DFT results

PBEsol ΔSCF on HSE06 geometries predicts that an N atom (bonded to 3 Si at 1.75 to 1.76 Å; 4.8 Å from the defect's centre; 5.0 Å into the amorphous Si3N4 from the other interface) at an N vacancy (charge -3; 6.2 Å into the amorphous Si3N4 from the interface) in a stack of SiO2 on Si3N4 (remark: atoms' shifts narrowly missed their lab check; one small model of the interface; not converged with the cell's size) has a N 1s chemical shift relative to the same atom in the absence of the defect of -1.26 eV, an initial-state N 1s binding energy shift relative to the same atom in the defect-free structure of -1.29 eV and a final-state component of the N 1s CLS vs. the same atom in the defect-free cell of 0.03 eV.
PBEsol ΔSCF on HSE06 geometries gives an N atom (bonded to 2 Si at 1.73 to 1.74 Å and 1 Ga at 1.88 Å; 0.0 Å from the defect's centre; 1.1 Å into the amorphous Si3N4 from the interface at the metal face (0001) of Al0.25Ga0.75N) at an N dangling bond (backed by two Si and one Ga) (charge -1; 1.1 Å into the amorphous Si3N4 from the interface at the metal face (0001) of Al0.25Ga0.75N) in a stack of Si3N4 on the polar faces of Al0.25Ga0.75N (remark: atoms' shifts narrowly missed their lab check; one small model of the interface) a N 1s chemical shift relative to the same atom in the absence of the defect of -2.13 eV, an initial-state N 1s binding energy shift relative to the same atom in the defect-free structure of -1.91 eV and a final-state component of the N 1s CLS vs. the same atom in the defect-free cell of -0.22 eV.
r2SCAN ΔSCF on r2SCAN+rVV10 geometries gives an N atom (in a molecule with no bond to the surface; bonded to 2 C and Sn; one of 3 alike) of intact adsorbed Sn(NMe2)4 on (101)-oriented α-cristobalite SiO2 with surface concentrations of 2.4 × 10¹⁴ OSi(CH3)3/cm² and 2.4 × 10¹⁴ OH/cm² (at a coverage of 0.61/nm²) (remark: not checked against measurements; one of several forms of this termination; at best metastable, as a reacted form is lower) a N 1s core-level shift relative to N bonded to 2 C and Sn in gas-phase Sn(NMe2)4 of -0.54 eV, a N 1s XPS binding energy shift due to initial-state effects, relative to N attached to 2 C and Sn in tetrakis(dimethylamino)tin (TDMASn) vapor of 0.19 eV and a screening contribution to the N 1s binding-energy shift relative to N bonded to 2 C and Sn in tetrakis(dimethylamido)tin vapour of -0.73 eV.
PBEsol ΔSCF on r2SCAN geometries gives N at an interstitial site adjacent to S at the C position (N_i–S_C) in 4H-carborundum in P63mc (4H polytype, charge -1, on the C site with 4 Si at 1.88 to 1.90 Å, atom: N with 4 Si at 1.76 to 1.82 Å, part of the defect) (remark: such values missed their lab check) a N 1s core-level binding energy shift relative to substitutional N on the C site in charge state +1 of -4.64 eV.
PBEsol ΔSCF on r2SCAN+rVV10 geometries gives an N atom (bonded to 2 C and Hf) of intact adsorbed HfCp(NMe2)3 on fluorine-terminated m-HfO2(001) with a bridging F density of 7.6 nm⁻² (at a coverage of 0.95/nm²) (remark: not checked against measurements; one of several forms of this termination; the surface is metastable, as it has a lower form) a nitrogen 1s core-electron binding-energy shift relative to N bonded to 2 C and Hf in gaseous HfCp(NMe2)3, averaged over 3 such atoms of 0.50 eV.
PBEsol ΔSCF on r2SCAN+rVV10 geometries predicts that an N atom (in a molecule with no bond to the surface; bonded to H, C and N; donating an H bond to O) of intact adsorbed 1,2,4-triazole on hydroxylated (0001) surface of α-Al2O3 with a bridging OH density of 15.3 nm⁻² (at a coverage of 0.73/nm²) (remark: not checked against measurements) has a core-level N 1s binding-energy shift (relative to N bonded to H, C and N in gaseous triazole) of -2.21 eV.
PBEsol ΔSCF on r2SCAN geometries predicts that Hf on Al's site next to Zn on Al's site in wurtzite AlN in P63mc (charge 0, atom: N with 2 Al at 1.86 Å, 1 Hf at 2.00 Å and 1 Zn at 2.06 Å, 2.0 Å from the defect) (remark: such values missed their lab check) has a N 1s core-level binding energy shift from the defect-free crystal of -0.17 eV.
HSE06 ΔSCF on r2SCAN+rVV10 geometries gives an N atom (in C8H21N2Sn; bonded to 2 C and Sn, and to Zn of the surface; one of 2 alike) of the adsorbed product of the step O-H* + Sn(tBu)(NMe2)3 → O-Sn(tBu)(NMe2)2* + HNMe2 on hydroxylated (0001) slab of wurtzite ZnO (bridging OH: 5.6 nm⁻²) (at a coverage of 0.92/nm²) (remark: not checked against measurements; the slab has an unscreened polarization field; the product may have lower forms) a core-level N 1s binding-energy shift (relative to N bonded to 2 C and Sn in gaseous Sn(tBu)(NMe2)3) of -1.74 eV.
PBEsol ΔSCF on r2SCAN geometries gives a N vacancy adjacent to Mg at the B position (V_N–Mg_B) in cubic boron nitride (charge +2, atom: N with 3 B at 1.50 to 1.52 Å and 1 Mg at 1.90 Å, 1.9 Å from the defect) (remark: such values missed their lab check) a N 1s core-level binding energy shift from the defect-free crystal of -0.48 eV.
HSE06 ΔSCF on r2SCAN geometries predicts that Al on Ga's site next to Li on Ga's site in wurtzite GaN in P63mc (charge -2, atom: N with 1 Al at 1.82 Å, 2 Ga at 1.88 to 1.89 Å and 1 Li at 2.05 Å, 1.8 Å from the defect) (remark: such values missed their lab check) has a N 1s core-level binding energy shift from the defect-free crystal of -1.97 eV.
r2SCAN ΔSCF on r2SCAN+rVV10 geometries predicts that an N atom (bonded to 2 C and Hf) of intact adsorbed Hf(NMe2)4 on hydroxylated MgO(111) surface with 13.1 bridging OH groups per nm² (at a coverage of 1.09/nm²) (remark: not checked against measurements) has a ΔE_B(N 1s) vs. N bonded to 2 C and 1 Hf in Hf(NMe2)4(g) of -2.54 eV, an initial-state N 1s binding energy shift (vs. N bound to 2 C and Hf in gaseous TDMAH) of -1.76 eV and a N 1s binding-energy shift due to final-state effects, relative to nitrogen bonded to 2 C and Hf in gaseous tetrakis(dimethylamido)hafnium of -0.78 eV.
RPBE ΔSCF on r2SCAN+rVV10 geometries predicts that an N atom (in H3N2; bonded to H and N, and to 2 W of the surface) of the adsorbed product of the step N2H4 → NHNH2* + H* (N2H4 dissociates at a bond to H) on adsorbate-free W (110) facet (at a coverage of 0.88/nm²) (remark: not checked against measurements; the product may have lower forms) has an E_B(N 1s) + Φ(adsorbate-free surface) − E_B(N 1s, N bonded to 2 H and N in N2H4 gas) of -1.70 eV.
PBEsol ΔSCF on r2SCAN+rVV10 geometries predicts that an N atom (bonded to 2 C and Sn, and to Ni of the surface; one of 2 alike) of intact adsorbed Sn(NMe2)4 on clean NiSi(010) surface (indexed in Pnma with b as the shortest axis) (at a coverage of 0.44/nm²) (remark: not checked against measurements; the thin slab distorts; the surface is metastable, as it has a lower form; at best metastable, as a reacted form is lower) has a Fermi-referenced nitrogen 1s binding energy plus the adsorbate-free surface's work function, minus the 1s binding energy of nitrogen bonded to 2 C and Sn in gaseous Sn(NMe2)4 of -1.28 eV.
HSE06 ΔSCF on r2SCAN geometries predicts that N at the O position adjacent to F at the O position (N_O–F_O) in hafnon (hafnium(IV) silicate) (charge 0, atom: N with 1 Si at 1.62 Å and 2 Hf at 2.08 to 2.13 Å, part of the defect) (remark: such values missed their lab check) has a N 1s core-level binding energy shift relative to substitutional N on the O site in charge state -1 of 0.78 eV.
r2SCAN ΔSCF on r2SCAN+rVV10 geometries predicts that an N atom (bonded to 2 C, and to Al of the surface; one of 2 alike) of intact adsorbed Sn(NMe2)4 on adsorbate-free Al (111) facet (at a coverage of 0.91/nm²) (remark: not checked against measurements; partly dissociated, with a bond stretched by over 18%; at best metastable, as a reacted form is lower) has a Fermi-referenced nitrogen 1s binding energy plus the adsorbate-free surface's work function, minus the 1s binding energy of nitrogen bonded to 2 C and Sn in gaseous Sn(NMe2)4 of -1.33 eV, an initial-state ΔBE of N 1s (reference: N bonded to 2 C and Sn in Sn(NMe2)4 vapor, work function of the adsorbate-free surface added) of 0.80 eV and a final-state (screening) part of the N 1s shift (relative to N bonded to 2 C and Sn in gaseous Sn(NMe2)4, after adding the adsorbate-free surface's work function) of -2.13 eV.
PBEsol ΔSCF on r2SCAN+rVV10 geometries gives an N atom (in C7H12NOZr; bonded to 2 C and Zr, and to Ga of the surface) of the adsorbed product of the step O-Zr(C5H5)(NMe2)2* + H2O → O-Zr(C5H5)(NMe2)(OH)* + HNMe2 (earlier: ZrCp(NMe2)3 binds at O-H and loses NMe2 as HNMe2) on non-crystalline InGaZnO4 carrying 6.9 OH per nm² of surface (at a coverage of 0.86/nm²) (remark: not checked against measurements; one small patch, and a learned potential made the glass; the surface is metastable, as it has a lower form; the product may have lower forms) a N 1s core-level binding-energy shift relative to N bonded to 2 C and Zr in gaseous ZrCp(NMe2)3, averaged over 3 such atoms of 0.49 eV.
LAK ΔSCF on r2SCAN geometries gives an N atom (bonded to 6 Ti at 2.05 to 2.14 Å; 3.0 Å from the defect's centre; 1.1 Å into the electrode from the electrode's outer plane that the polarization points towards) at C on N's site (1.1 Å into the electrode from the electrode's outer plane that the polarization points towards) in a stack of TiN(111)/o-Hf0.5Zr0.5O2/TiN(111) heterostructure with extra O at an areal density of 5.6 nm⁻² (remark: atoms' shifts narrowly missed their lab check; one small model of the interface; the oxide has a head-to-head domain wall) a N 1s chemical shift relative to the same atom in the absence of the defect of -0.12 eV.
PBEsol ΔSCF on r2SCAN+rVV10 geometries gives an N atom (bonded to H and 2 C, and to Ru of the surface) of intact adsorbed HNEtMe on bare Ru(0001) (coverage 0.99 per nm²) (remark: not checked against measurements) a core-level N 1s binding-energy shift (relative to N bonded to H and 2 C in gaseous HNEtMe, after adding the adsorbate-free surface's work function) of 0.20 eV.